{"compound": "α-cristobalite SiO2(101) surface with 4.9 single silanol groups per nm²", "system": "N atom (in C2H6GaN; bonded to 2 C and Ga; accepting an H bond from O) of the adsorbed product of the step O-Ga(NMe2)2* + H → O-Ga(NMe2)* + HNMe2 (earlier: Ga(NMe2)3 monomer binds at O-H and loses NMe2 as HNMe2), surface coverage 0.61 nm⁻²", "method": "r2SCAN ΔSCF on r2SCAN+rVV10 geometries", "remark": "its lab check passed, but had no case like this; the product may have lower forms", "BE(N 1s) relative to E_vac of the surface prior to adsorption (single-line experimental calibration) [eV]": 404.01}